DFT results

| crystal | case | functional | remark | result |
|---|---|---|---|---|
| O-vacancy complex with 2 N in place of 2 neighboring O, near the interface between amorphous Al$_{2}$O$_{3}$ and the amorphous InGa$_{3}$Zn$_{2}$O$_{8}$ beneath it | 0.7 Å from interface 1 on the amorphous Al$_{2}$O$_{3}$ side | DFT-HSE06 | one site in one model; shallow levels aren't counted; the defect moves or rebonds away from this site; includes a wider rearrangement of the stack; a more oxidized form may be more stable | stable defect charge at E$_{F}$ − E$_{V}$ = 0, with E$_{V}$ that of a-InGa$_{3}$Zn$_{2}$O$_{8}$ 6 e |
| O interstitial near the amorphous HfO$_{2}$/amorphous InGa$_{3}$Zn$_{2}$O$_{8}$ interface | 5.9 Å into the amorphous InGa3Zn2O8 from interface 1, bonded to 1 Ga + 1 O + 1 Zn at charge 0, bonded to 3 Ga at charge -2 | TASK | one site in one model; shallow levels aren't counted; includes a wider rearrangement of the stack; its depth differs with its charge | stable defect charge at E$_{F}$ − E$_{V}$ = 0, with E$_{V}$ that of a-InGa$_{3}$Zn$_{2}$O$_{8}$ 0.00 e; defect charge state with the Fermi level at the conduction band edge of amorphous InGa$_{3}$Zn$_{2}$O$_{8}$ -2 e |